First-principles data

Task: estimate the DFT (PBEsol) result for Mg4ZnHg3F8 in R-3m (remark: doubtful: the cell and its end members may not have kept one structure).
Answer: alloy formation enthalpy from the R-3m parent compounds MgHgF2 and MgZnF2 -2.705 meV/atom